Computed values

Q: What does LDA give for the B19 PtMo(110) surface (4.6 Å film) (remark: doubtful: it includes the strain energy of another functional's geometry)?
A: The surface formation energy is 3.0 J m-2.

Task: estimate the HSE03 result for the (101) surface of Ti5MnRh4 intermetallic (P4/mmm, no. 123) (5.8 Å film) (remark: doubtful: it includes the strain energy of another functional's geometry).
Answer: surface formation energy 2.6 J m-2

Task: estimate the WC result for the (100) surface of Zr2RhAu6 intermetallic (C2/m, no. 12) (12.0 Å film) (remark: doubtful: it includes the strain energy of another functional's geometry).
Answer: surface formation energy 1.5 J m-2

Q: What does r²SCAN give for the GaTi2C MAX phase(10-10) surface (7.9 Å film)?
A: The surface formation energy is 2.7 J m-2.

Q: What does GGA-PBEsol give for the Zn3Cd2S2Te3(11-20) surface (R3m, no. 160) (4.2 Å film)?
A: The surface formation energy is 0.2 J m-2.

Task: estimate the HSE result for the Sr3Si2As4(001) surface (C2/c, no. 15) (9.3 Å film) (remark: doubtful: it includes the strain energy of another functional's geometry).
Answer: surface formation energy 0.4 J m-2

Q: What does HSE give for the (100) surface of ScRhAu2 intermetallic (I4/mmm, no. 139) (7.8 Å film) (remark: doubtful: it includes the strain energy of another functional's geometry)?
A: The surface formation energy is 1.7 J m-2.

Q: What does r²SCAN give for the (010) surface of Hf3Ti2In intermetallic (Cmmm, no. 65) (19.8 Å film)?
A: The surface formation energy is 2.2 J m-2.